Calculated properties

PBEsol gives the band of the O-C stretch of CH3 bonded to O (2 modes per cell) at the reacting site after the step O-H* + SiPh(OMe)3 → O-SiPh(OMe)2* + MeOH on hydroxylated α-cristobalite SiO2(101) (single silanols, 4.9 OH/nm²) (cell covering 1.6 square nanometres) (remark: another conformer than in r2SCAN+rVV10; the product may have lower forms) a mean bond length ⟨r⟩ of the stretching bonds of 1.433 Å.